First-principles data

C₆H₈N₂O₂ (space group P2₁/c, monoclinic)
functional: HSE06+D3(BJ)
lowest optical phonon frequency at Γ (imaginary shown as negative): 40.46 cm^-1

CaInZnSi₂ (space group I4̄m2, tetragonal)
functional: HSE06 hybrid DFT
lowest optical phonon frequency at Γ (imaginary shown as negative): 74.50 cm^-1

FeNi3S4 (space group P-43m)
functional: r2SCAN meta-GGA
remark: doubtful
lowest optical phonon frequency at Γ (imaginary shown as negative): 119.8 cm^-1

LuNi₃Si₂ (space group P6/mmm, hexagonal)
functional: MACE-MPA-0 (machine-learned potential)
lowest optical phonon frequency at Γ (imaginary shown as negative): 43.26 cm^-1

GeSn₁₁ (space group P31m, trigonal)
functional: GFN1-xTB (tight binding)
lowest optical phonon frequency at Γ (imaginary shown as negative): 10.69 cm^-1

BaAgCu₂ (space group R3̄m, rhombohedral)
functional: PET-OMat-S (machine-learned potential)
lowest optical phonon frequency at Γ (imaginary shown as negative): 50.41 cm^-1

CaLaCuSSe2 (space group Cmcm)
functional: DFT (PBEsol)
lowest optical phonon frequency at Γ (imaginary shown as negative): 55.60 cm^-1

Pb₂IrO₄ (space group I4/mmm, tetragonal)
functional: MACE-MPA-0 (machine-learned potential)
lowest optical phonon frequency at Γ (imaginary shown as negative): -79.25 cm^-1

LiHg₂TlS₄ (space group I4̄2m, tetragonal)
functional: SG4
lowest optical phonon frequency at Γ (imaginary shown as negative): 29.12 cm^-1

WNi₃AlGa (space group P4mm, tetragonal)
functional: PET-OMat-S (machine-learned potential)
lowest optical phonon frequency at Γ (imaginary shown as negative): 99.92 cm^-1

Al₄NPAs₂ (space group P4̄m2, tetragonal)
functional: MACE-MPA-0 (machine-learned potential)
remark: doubtful: it relaxed to a cell whose proportions differ from the given one's by over 8%
lowest optical phonon frequency at Γ (imaginary shown as negative): 78.52 cm^-1

AlNbO₄ (space group P2₁2₁2, orthorhombic)
functional: DFT (PBEsol)
lowest optical phonon frequency at Γ (imaginary shown as negative): 132.8 cm^-1
ε∞ (isotropic average): 5.524
long-wavelength index of refraction (isotropic average): 2.350

MgAu2SiS4 (space group I-42m)
functional: r2SCAN meta-GGA
lowest optical phonon frequency at Γ (imaginary shown as negative): -54.68 cm^-1

PbHg₂Te₃ (space group P3̄m1, trigonal)
functional: MACE-MPA-0 (machine-learned potential)
lowest optical phonon frequency at Γ (imaginary shown as negative): -45.46 cm^-1

C₂H₆O₆ (space group P2₁/c, monoclinic), at 3 GPa
functional: rVV10
lowest optical phonon frequency at Γ (imaginary shown as negative): 66.95 cm^-1

CeSi₂ (space group I4₁/amd, tetragonal)
functional: r2SCAN meta-GGA
lowest optical phonon frequency at Γ (imaginary shown as negative): 109.4 cm^-1